{"formula": "WMoNbSSe5", "sg": "Cm", "xc": "PET-OMAD-S (machine-learned potential)", "remark": "doubtful: it includes the strain energy of another functional's geometry", "formation energy referenced to the Cm phases of NbMo2SSe5 and NbW2SSe5 [meV atom⁻¹]": -1.232}